When SiH(NMe2)3 adsorbed on bare GaN(10-10) (coverage 1.01 per nm², intact) is calculated with r2SCAN+rVV10 (remark: not checked against measurements; at best metastable, as a reacted form is lower in r2SCAN+rVV10), the Ead (negative values indicate attraction to the surface) is -2.17 eV.

We ran optB88-vdW//rev-vdW-DF2 on C2H5-precovered Mo(110) (3.6 C2H5 per nm²) with adsorbed MoO2F2 (1.12 nm² cell) (remark: the same calculation in rev-vdW-DF2 missed its lab check on clean surfaces) and found that its adsorption energy, with more negative values meaning stronger binding is -4.04 eV.

We ran RPBE//rev-vdW-DF2 on C2H5-precovered Ir(111) (3.9 C2H5 per nm²) with adsorbed IrCl(CO)3 (1.03 nm² cell) (remark: the same calculation in rev-vdW-DF2 missed its lab check on clean surfaces; the layer rearranges into a higher form than its reference, and a lower one may exist; an adsorbed state may be short-lived; it may split as it lands) and found that its adsorption energy, with more negative values meaning stronger binding is 0.18 eV and its adsorption energy difference from the bare surface (positive if weaker) is 1.74 eV.

When Ru(chd)(CO)3 adsorbed on Al/Ru-terminated RuAl(110) (chd: 1,3-cyclohexadiene) is calculated with optB88-vdW//rev-vdW-DF2 (remark: the same calculation in rev-vdW-DF2 missed its lab check), the adsorption energy, with more negative values meaning stronger binding is -3.54 eV and the E_f (vs. Ru(s), CH4(g), H2O(g), H2(g)) is 8.15 eV.

We ran r2SCAN+rVV10//rev-vdW-DF2 on SiHCl3 adsorbed on Ni/Si-terminated NiSi(111) precovered with 1.9 acac per nm² (1.54 nm² cell, acac: acetylacetonate) (remark: the same calculation in rev-vdW-DF2 missed its lab check on clean surfaces) and found that its adsorption energy, with more negative values meaning stronger binding is -0.51 eV.

When CO adsorbed on (110)-oriented, Al/Co-terminated CoAl after prior adsorption of 6.6 Al(CH3) per nm² (0.91 nm² cell) is calculated with r2SCAN+rVV10//rev-vdW-DF2 (remark: the same calculation in rev-vdW-DF2 missed its lab check on clean surfaces; the slab's lower magnetic state isn't used), the adsorption energy, with more negative values meaning stronger binding is -2.12 eV and the adsorption energy difference from the bare surface (positive if weaker) is 0.41 eV.

When TaF5 adsorbed on the clean m-HfO2(-111) surface (coverage 0.76 per nm², intact) is calculated with RPBE-D3//r2SCAN+rVV10 (remark: not checked against measurements; counts from the monomer, though the vapour can be largely dimers; at best metastable, as a reacted form is lower in r2SCAN+rVV10), the Ead (negative values indicate attraction to the surface) is -2.62 eV.

We ran RPBE//rev-vdW-DF2 on CH2CHCH2-precovered Rh(111) (3.0 CH2CHCH2 per nm²) with adsorbed CH3CH(CH3)OH (1.01 nm² cell) (remark: the same calculation in rev-vdW-DF2 missed its lab check on clean surfaces) and found that its adsorption energy, with more negative values meaning stronger binding is 0.40 eV.

We ran rev-vdW-DF2 on SiF4 on Ru/Si-terminated CsCl-type RuSi(110) precovered with 14.4 Si atoms per square nanometre (0.97 nm² cell) (remark: this method missed its lab check on clean surfaces) and found that its adsorption energy, with more negative values meaning stronger binding is -0.22 eV and its adsorption energy difference from the bare surface (positive if weaker) is -0.02 eV.

We ran r2SCAN+rVV10 on CO on clean anatase TiO2(001) (coverage 0.78 per nm², intact) (remark: the real surface's reconstruction is left out; the surface is metastable, as it has a lower form; a bond of the surface opens) and found that its Ead (negative values indicate attraction to the surface) is -1.55 eV.

When SiH3N(CH3)2 on Si-terminated TaSi2(10-12) with 6.5 I atoms per nm² preadsorbed (1.53 nm² cell) is calculated with rev-vdW-DF2 (remark: this method missed its lab check on clean surfaces; the surface itself rearranges; an adsorbed state may be short-lived; it may split as it lands; the search may have missed a lower arrangement of the layer), the adsorption energy, with more negative values meaning stronger binding is -0.44 eV.

We ran RPBE-D3//r2SCAN+rVV10 on CF2 adsorbate on chlorinated α-Al2O3(0001) with σ(terminal Cl) = 5.1 nm⁻² and σ(bridging OH) = 5.1 nm⁻² (coverage 0.73 per nm², intact) (remark: not checked against measurements; at best metastable, as a reacted form is lower in r2SCAN+rVV10; a bond of the surface opens) and found that its Ead (negative values indicate attraction to the surface) is -0.31 eV.

We ran optB88-vdW//rev-vdW-DF2 on AlCl3 adsorbed on Al-terminated Al3Ti(110) precovered with 3.6 CH3CH(CH3)O per nm² (1.4 nm² cell) (remark: the same calculation in rev-vdW-DF2 missed its lab check on clean surfaces; the layer rearranges into a higher form than its reference, and a lower one may exist; an adsorbed state may be short-lived) and found that its adsorption energy, with more negative values meaning stronger binding is -2.02 eV and its adsorption energy difference from the bare surface (positive if weaker) is 0.03 eV.

We ran r2SCAN+rVV10 on BCl3/α-quartz SiO2(10-10) with 7.6 vicinal Si–OH groups per nm² (coverage 0.76 per nm², intact) (remark: this method missed its lab check) and found that its Ead (negative values indicate attraction to the surface) is -0.71 eV.

We ran optB88-vdW//rev-vdW-DF2 on Al(CH3)F2 on Al-terminated NiAl(100) (remark: the same calculation in rev-vdW-DF2 missed its lab check) and found that its adsorption energy, with more negative values meaning stronger binding is -2.59 eV and its E_f (vs. Al(s), CH4(g), HF(g), H2(g)) is -4.94 eV.

When SiH3Cl adsorbed on Si-terminated tetragonal MoSi2(112) precovered with 5.6 I per nm² (1.24 nm² cell) is calculated with r2SCAN+rVV10//rev-vdW-DF2 (remark: the same calculation in rev-vdW-DF2 missed its lab check on clean surfaces; the surface itself rearranges), the adsorption energy, with more negative values meaning stronger binding is -0.22 eV and the adsorption energy difference from the bare surface (positive if weaker) is 0.13 eV.

We ran optB88-vdW//rev-vdW-DF2 on Al(C2H5)3 adsorbed on Al-terminated θ-CuAl2(001) precovered with 6.2 I per nm² (1.46 nm² cell) (remark: the same calculation in rev-vdW-DF2 missed its lab check on clean surfaces) and found that its adsorption energy, with more negative values meaning stronger binding is -0.83 eV.

We ran optB88-vdW//rev-vdW-DF2 on NiCl2 on Si-terminated NiSi2(111) with 8.7 Cl atoms per nm² preadsorbed (1.15 nm² cell) (remark: the same calculation in rev-vdW-DF2 missed its lab check on clean surfaces; the surface itself rearranges) and found that its adsorption energy, with more negative values meaning stronger binding is -0.82 eV.

When CH3OH/D0_23-ZrAl3(110) (Al-terminated) is calculated with RPBE//rev-vdW-DF2 (remark: the same calculation in rev-vdW-DF2 missed its lab check), the adsorption energy, with more negative values meaning stronger binding is -0.34 eV and the ΔEf (vs. CH4(g), H2O(g), H2(g)) is 0.95 eV.

When hexafluoroacetylacetone (enol) adsorbed on bare β-Si3N4(0001) (coverage 0.67 per nm², intact) is calculated with rev-vdW-DF2//r2SCAN+rVV10 (remark: not checked against measurements; the surface is metastable, as it has a lower form; at best metastable, as a reacted form is lower in r2SCAN+rVV10), the Ead (negative values indicate attraction to the surface) is -5.33 eV.

We ran optB88-vdW//rev-vdW-DF2 on CO adsorbed on Si-terminated MnP-type RhSi(011) (axes b < a < c) precovered with 2.5 Cl per nm² (1.58 nm² cell) (remark: the same calculation in rev-vdW-DF2 missed its lab check on clean surfaces) and found that its adsorption energy, with more negative values meaning stronger binding is -1.30 eV and its adsorption energy difference from the bare surface (positive if weaker) is -0.06 eV.

When CHF3/wz-ZnO(10-10) (clean) (coverage 0.75 per nm², intact) is calculated with HSE06-D3//r2SCAN+rVV10 (remark: not checked against measurements), the Ead (negative values indicate attraction to the surface) is -0.47 eV.

We ran ωB97M-V//r2SCAN+rVV10 on SiH(NMe2)3 adsorbed on hydroxylated bixbyite In2O3(111), with 3.4 bridging OH per nm² (coverage 0.56 per nm², intact) (remark: not checked against measurements; at best metastable, as a reacted form is lower in r2SCAN+rVV10) and found that its Ead (negative values indicate attraction to the surface) is -1.21 eV.

We ran r2SCAN+rVV10 on WF6 adsorbed on bare tetragonal SrTiO3(001) with TiO2 termination (coverage 0.83 per nm², intact) (remark: not checked against measurements; the real surface's reconstruction is left out; at best metastable, as a reacted form is lower in r2SCAN+rVV10) and found that its Ead (negative values indicate attraction to the surface) is -2.54 eV.

We ran optB88-vdW//rev-vdW-DF2 on IrF6 on IrSi(011) (axes b < a < c), Si termination, precovered with 7.6 Si per nm² (1.57 nm² cell) (remark: the same calculation in rev-vdW-DF2 missed its lab check on clean surfaces; the surface itself rearranges; an adsorbed state may be short-lived; it may split as it lands) and found that its adsorption energy, with more negative values meaning stronger binding is -6.20 eV.

We ran rev-vdW-DF2//r2SCAN+rVV10 on SiMe3Cl adsorbed on Ge(111), with one H on each top Ge atom (coverage 0.80 per nm², intact) (remark: not checked against measurements) and found that its Ead (negative values indicate attraction to the surface) is -0.27 eV.

We ran r2SCAN+rVV10 on CF2(ads) on clean Ag(111) (coverage 0.87 per nm², intact) (remark: this method missed its lab check) and found that its Ead (negative values indicate attraction to the surface) is -1.00 eV.

We ran r2SCAN+rVV10 on Ti(NMe2)4 adsorbed on bare hexagonal La2O3(0001) (coverage 0.83 per nm², intact) (remark: not checked against measurements) and found that its Ead (negative values indicate attraction to the surface) is -2.05 eV.

When Si2Cl6 adsorbed on Si-terminated PtSi(011) (axes b < a < c) precovered with 3.8 CH3 per nm² (1.58 nm² cell) is calculated with RPBE//rev-vdW-DF2 (remark: the same calculation in rev-vdW-DF2 missed its lab check on clean surfaces), the adsorption energy, with more negative values meaning stronger binding is 0.46 eV and the adsorption energy difference from the bare surface (positive if weaker) is 0.11 eV.

When N2O adsorbed on Ru(0001) precovered with 2.5 acac per nm² (1.59 nm² cell, acac: acetylacetonate) is calculated with rev-vdW-DF2 (remark: this method missed its lab check on clean surfaces), the adsorption energy, with more negative values meaning stronger binding is -1.36 eV.

When CH3 adsorbed on Si-terminated tetragonal WSi2(112) precovered with 12.9 O per nm² (1.24 nm² cell) is calculated with rev-vdW-DF2 (remark: this method missed its lab check on clean surfaces; the surface itself rearranges; may include a further rebuilding of the surface), the adsorption energy, with more negative values meaning stronger binding is -2.53 eV and the adsorption energy difference from the bare surface (positive if weaker) is 0.36 eV.

We ran optB88-vdW//rev-vdW-DF2 on Si2Cl6 adsorbed on Si-terminated C54-TiSi2(111) precovered with 3.3 (Cp) per nm² (1.82 nm² cell) (remark: the same calculation in rev-vdW-DF2 missed its lab check on clean surfaces) and found that its adsorption energy, with more negative values meaning stronger binding is -0.81 eV.